Calculated properties

According to r2SCAN+rVV10, the antipolar Pbca phase of Hf0.5Zr0.5O2 with Gd substituted on 6.25% of the cation sites and 1.56% of the O sites vacant for charge compensation (clamped to the polar phase's (001) plane at +2% biaxial strain, in its own lowest orientation, one quasi-random Hf15Zr15Gd2O63 cell) has an effective coordination number (ECN) of Gd of 6.4, a d_mean(Gd), bond length of 2.304 angstrom, an effective coordination number (ECN) of Hf of 6.8, a d_mean(Hf), bond length of 2.146 angstrom, an effective coordination number (ECN) of Zr of 6.6 and a d_mean(Zr), bond length of 2.158 angstrom.